First-principles data

Formula & Space group & System & Method & Result \\
\hline
MgCdS2 & Pna21 & (320) surface & r2SCAN+rVV10 & surface energy σ 0.7 J m-2 \\
SbB5As4O20 & I-4 & - & an optimally tuned hybrid (PBE-based) & tuned percentage of short-range HF exchange 30.8 %; Wannier spread Ω of the orbital used for tuning 1.69 Å² \\
FK2O4SrTa & Pnma, No. 62 & - & r²SCAN & magnetization M 0.0 μ_B/atom \\
NbCuSi & Pnma & - & r²SCAN & cell volume per atom 14 Å³/atom \\
BeF6Ni & Pbca, No. 61 & - & r2SCAN+rVV10 & cell volume per atom 12 Å³/atom \\
AsBr3Rb4 & P21, No. 4 & - & r2SCAN+rVV10 & D_calc 3.53 g/cm3; decomposition energy (negative if stable) 47 meV/atom; E_coh per atom 2.94 eV atom⁻¹ \\
HgInLiS2Se2Zn & P1, No. 1 & - & r2SCAN+rVV10 & formation energy -0.8 eV atom⁻¹ \\
TaW & Cmmm & (110) surface & r²SCAN & surface energy σ 3.4 J m-2 \\